Computed values

Compound, Space group, Case, Functional, Remark, Result
theta-aluminum(III) oxide, No. 12, "Si_{Al}–Si_{Al} pair, charge -1, spin 1/2, on the Al site with 4 O at a mean 1.77 Å and the Al site with 6 O at a mean 1.93 Å, about Cs symmetry, nucleus: Al with 6 O at 1.82 to 2.05 Å, 4.78 Å from the atom with the most spin", HSE06, this charge is never the stable one, quadrupole coupling constant CQ(²⁷Al) 5.08 MHz; quadrupole asymmetry parameter 0.79; Voronoi spin population of the atom 0.008 electrons; s-orbital spin population in the atom's PAW sphere 0.004 electrons; integrated p spin density inside the atomic PAW sphere 0.003 electrons; d-projected spin magnetization within the atom's PAW sphere 0.001 electrons
wurtzite AlN, P63mc, "Mg on Al's site next to Zn on Al's site, charge 0, spin 1, about Cs symmetry, nucleus: Al with 4 N at 1.88 to 1.89 Å, 1.88 Å from the atom with the most spin, mean of 2 alike", DD-PBE0 on HSE06 geometries, -, quadrupole coupling constant CQ(²⁷Al) 2.72 MHz; Voronoi spin population of the atom -0.002 electrons